Computed values

We ran PBE0 on ScSiO2(PO4) (space group P1) and found that its atomic volume is 15.2 Å³ per atom.
When Mo₂TcB₂ (space group No. 127) (compare: mixture) is calculated with BEEF-vdW against the same mixture, the reaction energy for formation from competing phases with the BEEF-vdW functional is 45 meV per atom.
We ran r2SCAN, of the electrons alone on GeSi₂O₆ (space group No. 136) and found that its refractive index n is 1.868 and its optical birefringence is 0.060.
When LaFe₃O₆ (space group No. 12) is calculated with r2SCAN+U, the m_h* along the lightest direction is 2.41 m₀ and the vertical energy spacing from the valence band edge to the next band below is 0.00 eV.
We ran r²SCAN on ScTiTaO₆ (space group No. 12) and found that its enthalpy of formation is -3.40 eV atom⁻¹.
We ran r2SCAN+rVV10 on K3Cu3P2 (space group R-3m) and found that its pressure dependence of the mean index of refraction d⟨n⟩/dP is 44.56 10⁻³ per GPa, its max. stress optical coefficient (SOC) is 103.82 per TPa, its maximum M_2 (longitudinal acoustic mode) is 188.9 10⁻¹⁵ s³/kg and its max. Brillouin FOM (n⁷p²/ρv) is 1785 10⁻⁹ m² s/kg.
When Rb₂Pd₃S₄ (space group No. 69) (temperature: 600, bands: hse06, doping: 21) is calculated with Boltzmann transport with scattering in proportion to the density of states (r2SCAN's bands fitted to HSE06's, with spin-orbit coupling), the n-type Seebeck coefficient S (n = 10²¹ cm⁻³, T = 600 K, τ⁻¹ ∝ DOS) is -94 μV K⁻¹ and the thermoelectric power for 10²¹ holes/cm³ at 600 K assuming a relaxation time inversely proportional to the density of states is 111 μV K⁻¹.
We ran HSE on SrGa2Te4 (space group I422) and found that its enthalpy of formation is -0.88 eV atom⁻¹.
We ran r2SCAN+rVV10 on Ca₂Ni(CN₂)N (space group No. 127) and found that its magnetic moment per atom is 0.00 μ_B/atom.
When KNi3PbS2 (space group R-3m) is calculated with r²SCAN, the atomic volume is 21.5 Å³ per atom.
When magnesium gallate (space group No. 166) is calculated with HSE, the magnetic moment per atom is 0.00 μ_B/atom.
We ran r²SCAN on SrPd₃ (space group No. 221) and found that its atomic volume is 18.6 Å³ per atom.